Computed values

[r2SCAN molecular dynamics] AlN(0001) surface with F at three-quarter coverage with respect to the top Al layer, recoil ejection of AlF from the surface, AlF with 3 Al-N bonds to the surface given a translational kick straight out along the normal, its Al starting 1.67 Å under the highest atom, in a 1.00 nm² cell at 0 K (remark: not checked against measurements): estimated outward kinetic energy E_k retained by AlF after ejection by a recoil of 13.59 eV = 0.73 eV